Computed values

| compound | space group | method | enthalpy of mixing ΔH$_{mix}$ from the Imma end members MgZnSnO$_4$ and MgZnSiO$_4$ [meV/atom] |
|---|---|---|---|
| Mg$_2$Zn$_2$SnSiO$_8$ | Imm2 | GGA-PBE | 27.18 |